Computed values

rev-vdW-DF2 predicts that the sublimation 1/2 Ga2(C7H17N2O)2(Me)4(s) → GaC9H23N2O(g) (C7H17N2O has SMILES CN(C)CC([O-])CN(C)C) (molecular crystal, space group P-1, 1 formula unit per primitive cell, hypothetical packing copied from the In analogue, an ordered model of a disordered crystal) (remark: this method missed its lab check on differences between like compounds; this functional's sublimation energies depend on the pseudopotentials) has a sublimation enthalpy at 298 K of 110.6 kJ/mol.